DFT results

* CaFe2Si2 in I4/mmm: PBEsol E_f -0.51 eV/atom
* monoclinic Y6N5F(010) surface in C2/m, #12, 5.2 Å film: r2SCAN density of states within about 0.2 eV of the Fermi energy 0.679 states/eV per atom